First-principles data

Within r2SCAN+U shifted to the HSE06 gap, SrCoO3 in C2/c is found to have a static refractive index n(0) of 2.34, an optical dielectric constant of 5.49, a n(589 nm) of 2.52, a static electronic birefringence of 0.318, a double refraction for 589 nm light of 0.391 and an Abbe's number of 8.9.

Li4WO5 in P-1 was studied in r2SCAN shifted to the HSE06 gap, where its static refractive index n(0) equals 2.00, its optical dielectric constant equals 4.00, its n(589 nm) equals 2.05, its static electronic birefringence equals 0.084, its double refraction for 589 nm light equals 0.097 and its Abbe's number equals 29.